r2SCAN+rVV10 run on α-cristobalite SiO2(101) surface with 4.9 single silanols/nm², etch step (*O)3Si(NH2) + HF(g) → (*O)2SiF(NH2) + *OH (HF breaking the Si-O back bond), cell area 1.63 nm² finished: HOMO level of the slab before the etch step (E_vac = 0) = -7.46 eV, position of the slab's lowest empty level prior to reaction, with the vacuum level set to zero = -1.41 eV, change Δp in the outward component of the cell's electric dipole moment from the starting surface to the activated complex = -0.11 e Å
r2SCAN+rVV10 run on Si(111), with one H on each top Si atom, etch step (*Si)GeCl3 + H2O(g) → *SiH + GeCl3(OH)(g) (H2O breaking the last Ge-Si back bond), 1.15 nm² cell (remark: its k-points omit Γ, so the gap may be too wide) finished: HOMO level of the slab before the etch step (E_vac = 0) = -5.73 eV, position of the slab's lowest empty level prior to reaction, with the vacuum level set to zero = -4.30 eV, E_HOMO of the reacted slab (E_vac = 0, any gas product removed) = -5.05 eV